DFT results

glassy InGaZnO4, O atom (bonded to 3 In and 1 Ga; 3.07 Å from the defect) at an O vacancy (charge 0; the missing O was bonded to 1 In, 2 Ga and 1 Zn; nearest metals Ga at 1.5 Å, Ga at 1.7 Å, Zn at 2.2 Å, In at 2.4 Å and Ga at 3.5 Å) by HSE06 on r2SCAN geometries (remark: such values missed their lab check; a learned potential made the glass) => ¹⁷O quadrupole coupling constant (C_Q) 2.67 MHz